formula	symmetry	functional	cell volume per atom [Å^3/atom]
InBa₂O₄	I4/mmm, No. 139	r2SCAN	16.9
NiCd₂F₆	P4₂/mnm, No. 136	r2SCAN+U	13.8
RbOsF6	R-3m	r2SCAN	16.4
Ba₂NpO₁₀P₂	C2/m, No. 12	r2SCAN	15.6
Y3Rh5Ga2	P4/mbm	r2SCAN	17.8
C₂₄H₂₇NO₆	P1, No. 1	r2SCAN+rVV10	8.8
Ni₄NbZr₄P₄	I4/m, No. 87	r2SCAN	14.5
EuSrTe₂	R-3m, No. 166	r2SCAN+rVV10	35.9
La2Ga3Sn3	Pmmm	r2SCAN	24.9
AlRu₄Hf₃	R-3m, No. 166	r2SCAN	16.0
Pd₅La₂Ge	I4mm, No. 107	r2SCAN	20.3
Mo₅B₂P	I4/mcm, No. 140	r2SCAN	12.4
RhNi₆Cr	P-6m2, No. 187	r2SCAN	11.4
Sr₈AsP₃Cl₄	R-3m, No. 166	r2SCAN+rVV10	29.8
InScMnS₄	Imma, No. 74	r2SCAN	21.8
ScZnRbBr₆	P312, No. 149	r2SCAN+rVV10	33.4